Task: estimate the MACE-MPA-0 (machine-learned potential) result for Li₂Zn₂AsP (space group P4̄m2).
Answer: enthalpy of mixing ΔH_mix from the F4̄3m end members LiZnP and LiZnAs 1.810 meV/atom

Q: What does HSE06 give for Li₄Zn₄AsP₃ (space group P4̄3m) (remark: doubtful: it includes the strain energy of another functional's geometry)?
A: The enthalpy of mixing ΔH_mix from the F4̄3m end members LiZnP and LiZnAs is 3.400 meV/atom.